First-principles data

Within PBEsol, NiPtGeSi (No. 31) (+1.5% uniaxial strain parallel to [010]) is found to have a maximum first-shell Ni–neighbour separation r_max of 3.069 Å and a mean strain normal to the load axis of -0.611 %.